Within transition-state theory with Eckart tunneling on ωB97M-V//ωB97X-D3(BJ), the gas-phase reaction CoCp(CO)2 + Si(OH)(OSiH3)3 → Co(OH)(CO)2 + Si(OSiH3)3(cyclo[CHCHCHCHCH]) (second reactant: a molecular model of a lone silanol; surface modeled: silica) (remark: not checked against measurements; another of the model's groups binds in the highest saddle, which may lie too low; needs a change of spin, so may be far slower; another path, which needs no crossing of spins, may set the rate) is found to have a decadic logarithm of the infinite-pressure rate coefficient in cm³ s⁻¹ molecule⁻¹ for the triplet route at 100 °C of -38.4, a decadic logarithm of the infinite-pressure rate coefficient in cm³ s⁻¹ molecule⁻¹ for the triplet route at 200 °C of -32.9, a decadic logarithm of the infinite-pressure rate coefficient in cm³ s⁻¹ molecule⁻¹ for the triplet route at 300 °C of -30.0 and a decadic logarithm of the infinite-pressure rate coefficient in cm³ s⁻¹ molecule⁻¹ for the triplet route at 400 °C of -27.9.
the gas-phase silylation Cu(dmap)2 + SiH2Cl2 → Cu(SiHCl2)(dmap) + Hdmap (Hdmap: 1-dimethylamino-2-propanol, dmap: 1-dimethylamino-2-propoxide) was studied in transition-state theory with Eckart tunneling on PW6B95-D3(BJ)//ωB97X-D3(BJ) (remark: not checked against measurements), where its log₁₀[k<sub>∞</sub>(100 °C)/(cm³ molec⁻¹ s⁻¹)] equals -21.7, its log₁₀[k<sub>∞</sub>(200 °C)/(cm³ molec⁻¹ s⁻¹)] equals -20.5, its log₁₀[k<sub>∞</sub>(300 °C)/(cm³ molec⁻¹ s⁻¹)] equals -19.7 and its log₁₀[k<sub>∞</sub>(400 °C)/(cm³ molec⁻¹ s⁻¹)] equals -19.2.
the gas-phase reaction Ru(cyclo[CHCHCHCHN])(EtCp) + Si(OH)3(Si(OH)3) → Ru(Si(OH)3)(EtCp) + Si(OH)3(cyclo[NCHCHCHCH]) (second reactant: a molecular model of an oxygen vacancy, which is an Si-Si bond; surface modeled: silica) was studied in transition-state theory with Eckart tunneling on r2SCAN-D4//ωB97X-D3(BJ) (remark: not checked against measurements; in ωB97M-V at 300 °C it's limited by the products' separation, so only an upper bound; the new group bends back onto the metal, which a surface may not allow; another of the model's groups binds in the highest saddle, which may lie too low), where its log₁₀[k<sub>∞</sub>(100 °C)/(cm³ molec⁻¹ s⁻¹)] equals -27.3, its log₁₀[k<sub>∞</sub>(200 °C)/(cm³ molec⁻¹ s⁻¹)] equals -23.4, its log₁₀[k<sub>∞</sub>(300 °C)/(cm³ molec⁻¹ s⁻¹)] equals -20.8 and its log₁₀[k<sub>∞</sub>(400 °C)/(cm³ molec⁻¹ s⁻¹)] equals -19.1.
the gas-phase conversion of TiCl<sub>4</sub> to Ti(CH<sub>3</sub>S)Cl<sub>3</sub> via protonolysis by CH<sub>3</sub>SH with release of HCl was studied in transition-state theory with Eckart tunneling on CCSD(T)//ωB97X-D3(BJ) (remark: the same calculation in ωB97M-V missed its lab check on rates; its basis overbinds saddles with such heavy atoms, so the barrier is probably too low), where its log₁₀[k<sub>∞</sub>(100 °C)/(cm³ molec⁻¹ s⁻¹)] equals -25.1, its log₁₀[k<sub>∞</sub>(200 °C)/(cm³ molec⁻¹ s⁻¹)] equals -22.7, its log₁₀[k<sub>∞</sub>(300 °C)/(cm³ molec⁻¹ s⁻¹)] equals -21.1 and its log₁₀[k<sub>∞</sub>(400 °C)/(cm³ molec⁻¹ s⁻¹)] equals -19.9.